Calculated properties

gaseous SiO, name: silicon monoxide
functional: PBE0-D3(BJ)//ωB97X-D3(BJ)
vertical ionization energy: 11.41 eV
ionization energy (adiabatic): 11.40 eV

gaseous GaF(OH)2, name: fluorodihydroxogallium
functional: PBE0-D3(BJ)//ωB97X-D3(BJ)
remark: not checked against measurements
vertical ionization energy: 11.75 eV
ionization energy (adiabatic): 11.25 eV
EA_v: 0.20 eV
electron affinity E(optimized neutral) − E(optimized anion): 0.96 eV
anion VDE: 2.36 eV

gaseous Ti(C5Me5)(OMe)2, name: dimethoxo(pentamethylcyclopentadienyl)titanium
functional: PBE0-D3(BJ)//ωB97X-D3(BJ)
remark: not checked against measurements
vertical ionization energy: 6.00 eV
ionization energy (adiabatic): 5.86 eV

gaseous MoCl5(NMe3), name: pentachloro(trimethylamine)molybdenum
functional: r2SCAN-D4//ωB97X-D3(BJ)
remark: not checked against measurements
vertical ionization energy: 8.17 eV
adiabatic ionisation energy (cation relaxes to weakly associated fragments): 7.95 eV
EA_v: 3.21 eV
electron affinity E(optimized neutral) − E(optimized anion): 3.62 eV
anion VDE: 3.66 eV